| Crystal | Symmetry | Case | Theory | Remark | Ionisation energy [eV] |
|---|---|---|---|---|---|
| AsSe2 | C2/m | sheet, 2 layers | HSE12s | - | 5.42 |
| monoclinic Tl3In2I5 (100) surface | C2/m | thickness t = 14.0 Å | PBEsol | doubtful: the cells may differ in a second way, such as a distortion that only some of them made, so their differences needn't come from the stated change | 5.28 |
| monoclinic SrTcO3 (100) surface | C2/m | thickness t = 18.2 Å | r2SCAN | - | 3.60 |
| InSbTe3 | Pnma | sheet, 4 layers | HSE06+D3(BJ) | - | 5.21 |
| monoclinic SrSbS2I (110) surface | P2_1/m | thickness t = 4.2 Å | r2SCAN | - | 6.14 |
| trigonal Al2Si2P3Br3 | P31m | 2D sheet, number of layers: 2 | sX-LDA | doubtful | 6.57 |
| Mg2Cr2O7 | - | (110) surface slab, around 15 Å in thickness, indices relative to the ordered structure's axes, outermost O exchanged for Se | PBEsol | - | 5.26 |
| SbPS4 | C2221 | (110) surface, 10.9 Å film | PBEsol | doubtful: the cells may differ in a second way, such as a distortion that only some of them made, so their differences needn't come from the stated change | 6.07 |
| hexagonal BaCuSb (11-20) surface | P6_3/mmc | thickness t = 4.5 Å | PBEsol | - | 3.39 |
| SnSe | - | (110) surface slab, around 8 Å in thickness | AM05 | - | 4.47 |
| hexagonal KPbBi (10-10) surface | P6_3mc | thickness t = 4.0 Å | PBEsol | - | 4.14 |
| monoclinic Li2Ta3N5 (110) surface | C2/m | thickness t = 7.7 Å | r2SCAN | - | 2.95 |
| orthorhombic CsNa2H3 (100) surface | Immm | thickness t = 8.2 Å | r2SCAN | - | 4.17 |
| monoclinic RbAgO2 (100) surface | C2/c | thickness t = 9.8 Å | HSE06 | - | 6.29 |
| monoclinic Cs2Zn2STe2 (010) surface | C2/m | thickness t = 11.0 Å | HSEsol | - | 4.94 |
| tetragonal CrBr2 (001) surface | P4_2/mnm | thickness t = 3.7 Å | vdW-DF-cx | - | 5.23 |
| Pb2Cd2S3Te | Cm | (010) surface, 6.1 Å film | PBEsol | - | 5.07 |
| K2Pt | Fm-3m | (110) surface, 10.6 Å film | vdW-DF3-opt1 | - | 3.33 |
| monoclinic Ca2MgWO6 (010) surface | P2_1/c | thickness t = 5.6 Å | r2SCAN | - | 5.22 |
| Al2S2Se | C2/m | sheet, 2 layers | MGGAC | - | 6.61 |
| Ga2Te5 | - | sheet | N12 | - | 4.65 |
| monoclinic AgGaOS (001) surface | P2_1/c | thickness t = 8.7 Å | HISS | - | 7.26 |
| full-Heusler Sr2AuBi (110) surface | - | thickness t = 13.9 Å | PBEsol | - | 3.15 |
| Al5P2Sb3 | I-4m2 | (100) surface, 8.3 Å film | PBEsol | - | 4.88 |
| SiAs | - | V(Si)^{0} defect (site 2 of 3) in a sheet, supercell size: 36 atoms | HSE06 | - | 5.47 |
| monoclinic NbCuTe2 (010) surface | P2_1/m | thickness t = 3.8 Å | r2SCAN | - | 4.46 |
| orthorhombic ordered In0.6Al0.4As0.8Sb0.2 (100) surface | Imm2 | thickness t = 8.5 Å | PBEsol | - | 4.91 |
| monoclinic MnAuO3 (100) surface | P2_1/m | thickness t = 17.8 Å | HSE06 | not the ground state | 5.83 |
| AgSbSe | Pnma | (010) surface, 4.3 Å film | LDA | - | 5.12 |
| monoclinic ordered Cd0.25Zn0.75S0.5Se0.5 (010) surface | Cm | thickness t = 5.9 Å | SOGGA | - | 5.75 |
| Li2BaSrSb2 | P-3m1 | (11-20) surface, 4.8 Å film | r2SCAN | - | 3.22 |
| Ba6PtS5 | C2/m | (010) surface, 6.7 Å film | r2SCAN+rVV10 | - | 3.68 |